Calculated properties

NiAl thermal ALD with alternating Ni(CH2CHCH2)2 and AlH(CH3)2 pulses, Ni(CH2CHCH2)2 first, on NiAl(110) with mixed Al–Ni termination, doses: 10 Pa for 2 s then 100 Pa for 10 s, with 5 s purges by a mean-field microkinetic model on RPBE//rev-vdW-DF2 (worse than guessing on published processes) (remark: this model missed its lab check; growth from the precursor alone may be false; the model has no sink for the precursor's carbon, so any that stays limits growth; saturation is unsure, as dense layers rebuild the surface; the cycles deposit an excess of the co-reactant's metal, with solid C favoured; the co-reactant alone keeps depositing its own metal) => net Al loading per cycle at T = 400 °C 5.1 atoms/nm², net Ni loading per cycle at T = 400 °C 0.00 atoms/nm²
thermal ALD of CuAl2 on Al-terminated θ-CuAl2(001) from Cu(P(CH3)3)Cp, then Al(N(CH3)2)3, then H2, doses: 10 Pa for 2 s then 100 Pa for 10 s then 100 Pa for 10 s, with 5 s purges by a mean-field microkinetic model on RPBE//rev-vdW-DF2 (worse than guessing on published processes) (remark: this model missed its lab check; the precursor already loosens a ligand as it lands; the model has no sink for the precursor's carbon, so any that stays limits growth; saturation is unsure, as dense layers rebuild the surface; no growth of CuAl2, with solid C favoured; that may be false, as this functional puts deposition too far uphill; not yet steady; a gap in growth may be false, as a full layer can jam in the model) => net Al loading per cycle at T = 200 °C -0.024 atoms/nm², net Cu loading per cycle at T = 200 °C -0.052 atoms/nm²